Computed values

| Crystal | Space group | System | Theory | E_vac − E_F [eV] | experimental value |
|---|---|---|---|---|---|
| Ta3Al2Si4 (110) | Fddd | - | r²SCAN | 4.22 | - |
| Sr2CoO4 | I4/mmm | (001) surface | r²SCAN | 3.12 | - |
| Co3ZnB2 (201) | C2/m | - | r²SCAN | 4.75 | - |
| iridium oxide (IrO2) | P42/mnm | (210) surface plane | r²SCAN | 5.73 | - |
| C40 tantalum disilicide (11-21) | - | - | r²SCAN | 4.40 | TaSi2 (P6222): work function = 4.71 eV (298 K) |
| Heusler MgNi2In | Fm-3m | (110) surface, no spin | r²SCAN | 4.31 | - |
| IrCu3 (001) | Pnma | - | r²SCAN | 4.66 | - |
| Nb4CoSi | P4/mcc | (112) surface, no spin | PBEsol | 4.22 | - |
| D019 Ti3In | P63/mmc | (20-21) surface | r²SCAN | 4.14 | - |
| TaNiPt2 (012) | Pmmn | non-spin-polarized | r²SCAN | 5.08 | - |
| Y2CoRu3 (10-11) | R-3m | - | r²SCAN | 2.86 | - |
| MnFe2Ga3 (010) | C2/m | - | r²SCAN | 4.62 | - |
| L12 Mn3Ge | Pm-3m | (110) surface | r²SCAN | 4.01 | - |
| VMn2B4 (015) | Immm | - | r²SCAN | 4.56 | - |
| Y3ZnIn2 | P-3m1 | (01-14) surface | r²SCAN | 3.66 | - |
| TiTaRu2 | Fm-3m | (110) surface | r²SCAN | 4.59 | - |